We ran r2SCAN+rVV10 on NaLiTl₂Cl₄ [#74] and found that its calculated band gap is 2.8 eV.